DFT results

Calculations on amorphous Si–Ca–O (21.9 at.% Si, 17.2 at.% Ca and 60.9 at.% O) with r2SCAN+rVV10 (remark: a learned potential made the glass; this method failed its lab check; its conductivities tend to be low) yield an AF thermal conductivity at 300 K of 0.777 W m-1 K-1 and a D<sub>th</sub> at 300 K of 0.396 mm²/s. Calculations on amorphous Ta–La–O (25.1 at.% Ta, 4.8 at.% La and 70.1 at.% O) with r2SCAN+rVV10 (remark: a learned potential made the glass; this method failed its lab check; its conductivities tend to be low) yield an AF thermal conductivity at 300 K of 0.646 W m-1 K-1 and a D<sub>th</sub> at 300 K of 0.297 mm²/s. Calculations on amorphous La–Te–O (10.9 at.% La, 24.3 at.% Te and 64.9 at.% O) with r2SCAN+rVV10 (remark: a learned potential made the glass; this method failed its lab check; its conductivities tend to be low) yield an AF thermal conductivity at 300 K of 0.487 W m-1 K-1 and a D<sub>th</sub> at 300 K of 0.245 mm²/s. Calculations on amorphous B<sub>3</sub>C<sub>2</sub> (1.830 g/cm3) with r2SCAN+rVV10 (remark: a learned potential made the glass; this method failed its lab check; its conductivities tend to be low) yield an AF thermal conductivity at 300 K of 1.32 W m-1 K-1 and a D<sub>th</sub> at 300 K of 0.683 mm²/s. Calculations on amorphous SiN:H (40 at.% Si, 35 at.% N and 25 at.% H, 2.564 g/cm3) with r2SCAN+rVV10 (remark: a learned potential made the glass; this method failed its lab check; its conductivities tend to be low) yield an AF thermal conductivity at 300 K of 0.978 W m-1 K-1 and a D<sub>th</sub> at 300 K of 0.493 mm²/s. With r2SCAN+rVV10, we obtain for amorphous Zr–La–O (27.6 at.% Zr, 6.9 at.% La and 65.5 at.% O) (remark: a learned potential made the glass; this method failed its lab check; its conductivities tend to be low) an AF thermal conductivity at 300 K of 0.932 W m-1 K-1 and a D<sub>th</sub> at 300 K of 0.385 mm²/s. Calculations on amorphous Al52Hf24Zr16Ti8 oxide with r2SCAN+rVV10 (remark: a learned potential made the glass; this method failed its lab check; its conductivities tend to be low) yield an AF thermal conductivity at 300 K of 0.969 W m-1 K-1 and a D<sub>th</sub> at 300 K of 0.393 mm²/s. With r2SCAN+rVV10, we obtain for amorphous Si60Zn40 oxide (remark: a learned potential made the glass; this method failed its lab check; its conductivities tend to be low) an AF thermal conductivity at 300 K of 0.692 W m-1 K-1 and a D<sub>th</sub> at 300 K of 0.346 mm²/s. Calculations on amorphous GeSiTe (atomic ratio Ge:Si:Te = 26:23:51) with r2SCAN+rVV10 (remark: a learned potential made the glass; this method failed its lab check; its conductivities tend to be low) yield an AF thermal conductivity at 300 K of 0.138 W m-1 K-1 and a D<sub>th</sub> at 300 K of 0.113 mm²/s. With r2SCAN+rVV10, we obtain for amorphous GeSbSe (atomic ratio Ge:Sb:Se = 16:13:71) (remark: a learned potential made the glass; this method failed its lab check; its conductivities tend to be low) an AF thermal conductivity at 300 K of 0.143 W m-1 K-1 and a D<sub>th</sub> at 300 K of 0.111 mm²/s. With r2SCAN+rVV10, we obtain for amorphous In–Sn–O (36.2 at.% In, 3.1 at.% Sn and 60.6 at.% O) (remark: a learned potential made the glass; this method failed its lab check; its conductivities tend to be low) an AF thermal conductivity at 300 K of 0.818 W m-1 K-1 and a D<sub>th</sub> at 300 K of 0.329 mm²/s. With r2SCAN+rVV10, we obtain for amorphous Hf–Si–Al–O (18.4 at.% Hf, 11.2 at.% Si, 4.4 at.% Al and 65.9 at.% O) (remark: a learned potential made the glass; this method failed its lab check; its conductivities tend to be low) an AF thermal conductivity at 300 K of 0.633 W m-1 K-1 and a D<sub>th</sub> at 300 K of 0.295 mm²/s. With r2SCAN+rVV10, we obtain for amorphous Al–Hf–O (28.1 at.% Al, 9.9 at.% Hf and 62 at.% O) (remark: a learned potential made the glass; this method failed its lab check; its conductivities tend to be low) an AF thermal conductivity at 300 K of 1.09 W m-1 K-1 and a D<sub>th</sub> at 300 K of 0.435 mm²/s. Calculations on amorphous Ta–Hf–Zr–O (21.4 at.% Ta, 4.5 at.% Hf, 3.9 at.% Zr and 70.2 at.% O) with r2SCAN+rVV10 (remark: a learned potential made the glass; this method failed its lab check; its conductivities tend to be low) yield an AF thermal conductivity at 300 K of 0.731 W m-1 K-1 and a D<sub>th</sub> at 300 K of 0.319 mm²/s. With r2SCAN+rVV10, we obtain for amorphous Ta–Nb–O (15.1 at.% Ta, 13.4 at.% Nb and 71.4 at.% O) (remark: a learned potential made the glass; the cells have voids; this method failed its lab check; its conductivities tend to be low) an AF thermal conductivity at 300 K of 0.623 W m-1 K-1 and a D<sub>th</sub> at 300 K of 0.312 mm²/s. With r2SCAN+rVV10, we obtain for amorphous Hf–Al–Sr–O–N (22.2 at.% Hf, 14.3 at.% Al, 5.5 at.% Sr, 31.3 at.% O and 26.7 at.% N) (remark: a learned potential made the glass; this method failed its lab check; its conductivities tend to be low) an AF thermal conductivity at 300 K of 0.687 W m-1 K-1 and a D<sub>th</sub> at 300 K of 0.304 mm²/s. Calculations on amorphous Hf–Sc–O–N (30.3 at.% Hf, 6.7 at.% Sc, 47.9 at.% O and 15.1 at.% N) with r2SCAN+rVV10 (remark: a learned potential made the glass; this method failed its lab check; its conductivities tend to be low) yield an AF thermal conductivity at 300 K of 0.820 W m-1 K-1 and a D<sub>th</sub> at 300 K of 0.328 mm²/s. With r2SCAN+rVV10, we obtain for amorphous SiBC:H (64 at.% Si, 18 at.% B, 5 at.% C and 13 at.% H, 2.414 g/cm3) (remark: a learned potential made the glass; this method failed its lab check; its conductivities tend to be low) an AF thermal conductivity at 300 K of 0.717 W m-1 K-1 and a D<sub>th</sub> at 300 K of 0.365 mm²/s. With r2SCAN+rVV10, we obtain for amorphous GeSbSe (atomic ratio Ge:Sb:Se = 25:18:57) (remark: a learned potential made the glass; this method failed its lab check; its conductivities tend to be low) an AF thermal conductivity at 300 K of 0.164 W m-1 K-1 and a D<sub>th</sub> at 300 K of 0.121 mm²/s. With r2SCAN+rVV10, we obtain for amorphous GeSeS (atomic ratio Ge:Se:S = 18:24:58) (remark: a learned potential made the glass; this method failed its lab check; its conductivities tend to be low) an AF thermal conductivity at 300 K of 0.144 W m-1 K-1 and a D<sub>th</sub> at 300 K of 0.109 mm²/s. With r2SCAN+rVV10, we obtain for amorphous SiCN:H (17 at.% Si, 15 at.% C, 18 at.% N and 50 at.% H, 1.943 g/cm3) (remark: a learned potential made the glass; this method failed its lab check; its conductivities tend to be low) an AF thermal conductivity at 300 K of 0.782 W m-1 K-1 and a D<sub>th</sub> at 300 K of 0.375 mm²/s. With r2SCAN+rVV10, we obtain for amorphous Zn–In–Hf–Ga–O (19.6 at.% Zn, 11.1 at.% In, 6.4 at.% Hf, 5.5 at.% Ga and 57.4 at.% O) (remark: a learned potential made the glass; this method failed its lab check; its conductivities tend to be low) an AF thermal conductivity at 300 K of 0.799 W m-1 K-1 and a D<sub>th</sub> at 300 K of 0.301 mm²/s. With r2SCAN+rVV10, we obtain for amorphous AgGeTeSe (atomic ratio Ag:Ge:Te:Se = 17:47:31:5) (remark: a learned potential made the glass; this method failed its lab check; its conductivities tend to be low) an AF thermal conductivity at 300 K of 0.198 W m-1 K-1 and a D<sub>th</sub> at 300 K of 0.130 mm²/s. Calculations on amorphous In–Ga–O (38 at.% In, 2 at.% Ga and 60 at.% O) with r2SCAN+rVV10 (remark: a learned potential made the glass; this method failed its lab check; its conductivities tend to be low) yield an AF thermal conductivity at 300 K of 0.770 W m-1 K-1 and a D<sub>th</sub> at 300 K of 0.315 mm²/s. With r2SCAN+rVV10, we obtain for amorphous Al–Si–O–N (36 at.% Al, 4.9 at.% Si, 49.6 at.% O and 9.5 at.% N) (remark: a learned potential made the glass; this method failed its lab check; its conductivities tend to be low) an AF thermal conductivity at 300 K of 1.42 W m-1 K-1 and a D<sub>th</sub> at 300 K of 0.604 mm²/s. With r2SCAN+rVV10, we obtain for amorphous Zn–Ga–O (37 at.% Zn, 10.4 at.% Ga and 52.6 at.% O) (remark: a learned potential made the glass; this method failed its lab check; its conductivities tend to be low) an AF thermal conductivity at 300 K of 0.756 W m-1 K-1 and a D<sub>th</sub> at 300 K of 0.285 mm²/s. Calculations on amorphous SnGeTeSe (atomic ratio Sn:Ge:Te:Se = 11:32:28:29) with r2SCAN+rVV10 (remark: a learned potential made the glass; this method failed its lab check; its conductivities tend to be low) yield an AF thermal conductivity at 300 K of 0.160 W m-1 K-1 and a D<sub>th</sub> at 300 K of 0.121 mm²/s. Calculations on amorphous Si–La–O (30.5 at.% Si, 3.4 at.% La and 66.1 at.% O) with r2SCAN+rVV10 (remark: a learned potential made the glass; the cells have voids; this method failed its lab check; its conductivities tend to be low) yield an AF thermal conductivity at 300 K of 0.850 W m-1 K-1 and a D<sub>th</sub> at 300 K of 0.496 mm²/s. With r2SCAN+rVV10, we obtain for amorphous In–Ga–O (24.4 at.% In, 15.6 at.% Ga and 60 at.% O) (remark: a learned potential made the glass; this method failed its lab check; its conductivities tend to be low) an AF thermal conductivity at 300 K of 0.803 W m-1 K-1 and a D<sub>th</sub> at 300 K of 0.317 mm²/s. Calculations on amorphous C:H (67 at.% C and 33 at.% H, 2.518 g/cm3) with r2SCAN+rVV10 (remark: a learned potential made the glass; the glass is under strong stress; this method failed its lab check; its conductivities tend to be low) yield an AF thermal conductivity at 300 K of 1.65 W m-1 K-1 and a D<sub>th</sub> at 300 K of 0.847 mm²/s. With r2SCAN+rVV10, we obtain for amorphous Al–O–P (21.7 at.% Al, 65.2 at.% O and 13 at.% P) (remark: a learned potential made the glass; this method failed its lab check; its conductivities tend to be low) an AF thermal conductivity at 300 K of 0.912 W m-1 K-1 and a D<sub>th</sub> at 300 K of 0.454 mm²/s. Calculations on amorphous SiN<sub>0.163</sub> (2.564 g/cm3) with r2SCAN+rVV10 (remark: a learned potential made the glass; this method failed its lab check; its conductivities tend to be low) yield an AF thermal conductivity at 300 K of 0.797 W m-1 K-1 and a D<sub>th</sub> at 300 K of 0.433 mm²/s.